WMo2S2Se4, neutral Mo vacancy (next to 6 Se) in a sheet, 27-atom cell, from the pure elements | PET-OMat-S (machine-learned potential) | ΔEf: 4.8 eV
SnSi6Ge7 (No. 8), Ge_i^{0} defect, 42-atom cell, chemical potentials of the pure elements | PET-OMat-S (machine-learned potential) | ΔEf: 2.5 eV
marcasite-type RuSb2, V_Sb^{0} defect, in the antimony-rich limit, using a cell of 24 atoms | PET-OMAD-S (machine-learned potential) | ΔEf: 3.2 eV
Ga2CdGeN4 (No. 82), Ga_Ge^{0} defect, 32-atom cell, chemical potentials of the pure elements | MACE-MPA-0 (machine-learned potential) | ΔEf: 0.1 eV